According to PBEsol, a H atom occupying an O lattice site (H(O)) (next to 2 Sc and 1 Ta) in wolframite-type TaScO4 in #13 (1/16 substitution) has a total magnetic moment per cell of 1 Bohr magnetons. According to HSE06, IrB(11-20) in #187 (10.6-Å-thick slab) (remark: doubtful: it includes the strain energy of another functional's geometry) has a specific surface energy of 2.38 J m⁻². According to HSE06, Bi5Se8(0 0 1) in #216 (6.0-Å-thick slab) has a D(E) averaged from about 0.2 eV below to about 0.2 eV above EF of 0.360 states/eV per atom. At the r2SCAN+rVV10 level, a Ni atom occupying a Pd lattice site (Ni(Pd)) (site 1 of 2) in InPd2 in #62 (1/16 substitution) shows a D(E) averaged from about 0.4 eV below to about 0.4 eV above EF of 0.398 states/eV per atom.